{"compound": "silyl-transfer reaction SnCl2 + SiHCl3 → Sn(SiCl3)Cl + HCl in the gas phase", "method": "ωB97M-V//ωB97X-D3(BJ)", "Eckart tunnelling correction κ for the highest-energy TS at 100 °C": 1.6, "Eckart tunnelling correction κ for the highest-energy TS at 200 °C": 1.4, "Eckart tunnelling correction κ for the highest-energy TS at 300 °C": 1.2, "Eckart tunnelling correction κ for the highest-energy TS at 400 °C": 1.2}
{"compound": "protonolysis reaction PtCl2(CO)2 + CH3C(O)OH → Pt(CH3C(O)O)Cl(CO)2 + HCl in the gas phase", "method": "ωB97M-V//ωB97X-D3(BJ)", "Eckart tunnelling correction κ for the highest-energy TS at 100 °C": 1, "Eckart tunnelling correction κ for the highest-energy TS at 200 °C": 1, "Eckart tunnelling correction κ for the highest-energy TS at 300 °C": 1, "Eckart tunnelling correction κ for the highest-energy TS at 400 °C": 1}